When an O atom (bonded to 2 In and 1 Zn at 1.91 to 2.17 Å) in a-InGaZnO4 (cooling rate 270 K/ps) (defect-free, quenched sample 8) is calculated with HSE06 on r2SCAN geometries (remark: such values missed their lab check; a learned potential made the glass), the ¹⁷O QCC (C_Q) is -3.55 MHz.